1. YInO3 (Ibca): r²SCAN shear modulus μ 59 GPa, Young's modulus 156 GPa
2. Ag2Cu2O3 (I41/amd): r²SCAN+U shear modulus μ 18 GPa, Young's modulus 53 GPa
3. GeSeS (P21/c): r²SCAN+rVV10 shear modulus μ 10 GPa, Young's modulus 26 GPa
4. Sc3Cu4Ge4 (Immm): r²SCAN shear modulus μ 72.2 GPa, Young's modulus 180 GPa